With RPBE//rev-vdW-DF2, we obtain for BCl_ads → B_ads + Cl_ads on the (111) surface of rhodium (remark: not checked against measurements) a reaction energy relative to isolated adsorbed species, without coadsorbate interactions of 0.61 eV.
With optB88-vdW//rev-vdW-DF2, we obtain for AlH(CH3)2* dissociation to Al(CH3)2* and H* on the Al/Sc-terminated Al3Sc(111) surface at a preadsorbed Al coverage of 16.4 nm⁻² (1.16 nm² cell) (remark: this method puts whole depositions too far uphill; the surface itself rearranges; the layer rearranges into a lower form than its reference; an adsorbed state may be short-lived) a reaction energy relative to isolated adsorbed species, without coadsorbate interactions of 0.19 eV.
Calculations on the reaction Mo((CH3)3CN)(NH)* → Mo((CH3)3CN)N* + H* on Mo/N-terminated β-Mo2N(001) with optB88-vdW//rev-vdW-DF2 (remark: this method puts whole depositions too far uphill; the program warned about an electronic state) yield a reaction energy relative to isolated adsorbed species, without coadsorbate interactions of 0.51 eV.
With PBE0-D3(BJ) on r²SCAN+rVV10 geometries, we obtain for the reaction Si-O + HCl → Si-Cl + H-O of one molecule with one Si-O bond in methyl-terminated OSG (SiCOH) with Me/Si ≈ 0.33 (Si30C10O55H30 cell) (at one 1.62 Å bond picked as typical, with the attacked Si bonded to 4 O, and the leaving O to 2 Si at an angle of 137° to the bond) (remark: the same calculation in r2SCAN+rVV10 missed its lab check on reaction energies; the glass is a bond-switching model) an energy of reaction from the separated gas molecule and glass, negative when energetically favored of 1.10 eV.
Calculations on the dissociation of adsorbed SiCl3F into adsorbed SiCl3 and F on the Ni/Si-terminated NiSi(111) surface with rev-vdW-DF2 (remark: not checked against measurements) yield a reaction energy relative to isolated adsorbed species, without coadsorbate interactions of -1.27 eV.
With rev-vdW-DF2//r²SCAN+rVV10, we obtain for the reaction [S]* + Hf(NEtMe)4 → NEtMe* + [S]Hf(NEtMe)3* (Hf(NEtMe)4 = tetrakis(ethylmethylamido)hafnium) at a full inhibitor layer of butanethiol (bound by BuSH → C4H9* + S* + ½ H2; 2.7 per nm²) on clean tungsten (110) surface (1.48 nm² cell) (remark: not checked against measurements) an energy change of reaction from isolated reactants to adsorbed products of -0.23 eV and a net reaction energy with reactants and products at infinite separation of 4.02 eV.
Calculations on the reaction AlEt3 → AlEt2* + Et* (AlEt3 = triethylaluminium) on clean molybdenum (110) surface (1.12 nm² cell) with RPBE//r²SCAN+rVV10 (remark: not checked against measurements) yield an energy change of reaction from isolated reactants to adsorbed products of -1.02 eV.
Calculations on decomposition of surface-bound SiH3I to SiH2I* and H* on Ru/Si-terminated CsCl-type RuSi (110) with r²SCAN+rVV10//rev-vdW-DF2 (remark: not checked against measurements; a pose with a barely broken bond is lower) yield a reaction energy relative to isolated adsorbed species, without coadsorbate interactions of -0.02 eV.
With optB88-vdW//r²SCAN+rVV10, we obtain for the reaction MoCl5 → MoCl4* + Cl* (opening one of the surface's Si-O bonds) on a-SiO2 (4.1 Si-CH3/nm²) (1.45 nm² cell) (remark: not checked against measurements; may include the release of crowding strain; one patch of a glass that a learned potential made; the slab may have a lower form) an energy change of reaction from isolated reactants to adsorbed products of 1.03 eV.
Calculations on cyclo[CH2CH2CH2CH2CH2CH]* + * → cyclo[CH2CH2CH2CH2CHCH]* + H* over Cu(111) with r²SCAN+rVV10//rev-vdW-DF2 (remark: not checked against measurements) yield a reaction energy relative to isolated adsorbed species, without coadsorbate interactions of -0.15 eV.
Calculations on the etch step (*Ge)(*Si)(*SiF)SiF → the surface without it + SiF2(g) (SiF2 leaving, with its neighbour's F; Ge in place of one of the site's Si neighbours) on Si(100) 2×1 with both atoms of every dimer bearing one F (1.18 nm² cell) with HSE06-D3(BJ)//r²SCAN+rVV10 (remark: r2SCAN+rVV10 missed its lab check on desorption; for the first to leave a perfect terrace) yield a reaction energy with the separated products as the final state of 4.77 eV.
Calculations on Ta(NH)Cl3* → TaCl3* + NH* on TaN(10-11) (ε phase, N-term.) with r²SCAN+rVV10//rev-vdW-DF2 (remark: this method puts whole depositions too far uphill) yield a reaction energy relative to isolated adsorbed species, without coadsorbate interactions of 0.00 eV.
With optB88-vdW//r²SCAN+rVV10, we obtain for the reaction O-H* + MoCp2H2 → O-MoH(C5H5)2* + H2 (MoCp2H2 = bis(cyclopentadienyl)dihydridomolybdenum) on amorphous MoO3 with 4.1 × 10¹⁴ OH/cm² (model of Mo native oxide) (1.46 nm² cell) (remark: not checked against measurements; one patch of a glass that a learned potential made) a net reaction energy with reactants and products at infinite separation of -1.54 eV.
With rev-vdW-DF2, we obtain for the surface reaction Ru(acac)2(ads) + H(ads) → Ru(acac)(ads) + Hacac(ads) on Ru(0001) (Hacac: acetylacetone (enol), acac: acetylacetonate) (remark: this method puts whole depositions too far uphill) a reaction energy relative to isolated adsorbed species, without coadsorbate interactions of 0.80 eV.
With RPBE//rev-vdW-DF2, we obtain for the dissociation of adsorbed Al(C2H5)3Cl into adsorbed Al(C2H5)3 and Cl on the Al/Ni-terminated NiAl(110) surface (remark: this method puts whole depositions too far uphill) a reaction energy relative to isolated adsorbed species, without coadsorbate interactions of 0.13 eV.
With HSE06-D3(BJ)//r²SCAN+rVV10, we obtain for the reaction Cl* + H* → HCl(g) (recombinative desorption) at the two atoms of one dimer (Si-Cl and Si-H) on otherwise clean 2×1-reconstructed Si(001) with one C atom at the closest like top site that shares no bond with the site (2.36 nm² cell) (remark: not checked against measurements) a ΔE to the non-interacting products (reaction energy) of 2.86 eV.